First-principles data

LAK on r2SCAN geometries gives an In atom (bonded to 6 O; 3.61 Å from the defect) at interstitial H (charge -1; as H on metal; nearest metals Ga at 1.6 Å, Zn at 2.5 Å, Zn at 2.8 Å, Ga at 3.1 Å and Ga at 3.2 Å) in amorphous InGaZnO₄ quenched at 270 K/ps (remark: such values missed their lab check, which had only other elements; a learned potential made the glass; usually not the lowest form at this charge) a C_Q(¹¹⁵In) of -132 MHz.